Calculated properties

| Formula | Symmetry | Case | Functional | Remark | Result |
|---|---|---|---|---|---|
| NbAuMg | P6₃/mmc, #194 | - | PBEsol+DMFT | - | largest persistent d-electron local moment in the paramagnet 0.345 Bohr magnetons; largest unscreened (instantaneous) d-shell local moment 1.864 Bohr magnetons; quasiparticle mass enhancement 1/Z 1.236 |
| ordered In₀.₂₅Al₀.₇₅Sb₀.₆₂₅As₀.₃₇₅ | P3m1, #156 | - | DFT-PBEsol | - | reflectivity R(λ = 589 nm) 40.42 %; refractive index at a wavelength of 589 nm 4.428; 589 nm extinction coefficient 0.514; refractive index at a wavelength of 193 nm 0.904; 193 nm extinction coefficient 2.298 |
| IrCu₃ | C2/m, #12 | - | DFT-r2SCAN | - | a 8.656 Å; lattice parameter b 2.619 Å; unit cell dimension c 4.462 Å; density ρ 12.84 g/cm^3; ⟨d_NN⟩ 2.569 Å; β (conventional cell) 101.7 ° |
| KPH | P1, #1 | - | PET-OMat-S (machine-learned potential) | - | mean atomic volume 26.3 A^3/atom |
| pyrite-type SiN₂ | - | +2.4% [001] uniaxial strain, lateral dimensions fixed | r²SCAN+rVV10 | - | effective mass of electrons 0.61 m₀ |
| SrB₂PtO₆ | R3̄, #148 | (0001) biaxial strain, ε = -2.4% | DFT-PBEsol | - | m_h* (harmonic average over directions) 2.221 m₀; strain energy 9.389 meV per atom; ⟨σ_∥⟩ (tension positive) -5.285 GPa |
| calcium pyroantimonate | P2₁, #4 | - | DFT-r2SCAN | doubtful | average high-frequency dielectric constant 3.923; isotropically averaged refractive index n(λ → ∞) 1.981 |
| Fe4PtNi3 | C2/m | - | DFT-PBEsol | - | mean atomic volume 11.5 A^3/atom |